Calculated properties

Task: estimate the r²SCAN result for Cu5O4F (Pma2, no. 28).
Answer: magnetic moment 0.0 μB per atom